Simulation summary

At the BEEF-vdW level, Ni$_6$InSn$_5$ [R32, #155] (remark: doubtful) shows an enthalpy of mixing ΔH$_{mix}$ from the P63/mmc end members NiSn and NiIn of -5.046 meV atom⁻¹.